Calculated properties

According to r2SCAN+rVV10, a single Pt adatom on W(110) under 3% of biaxial compression has a distance to the nearest W atom (at its lowest site) of 2.52 Å, a height above the clean surface's outermost atom (at its lowest site) of 1.96 Å, a Bader charge (at its lowest site) of -0.76 e and a magnitude of its Hirshfeld spin moment (at its lowest site) of 0.00 μB.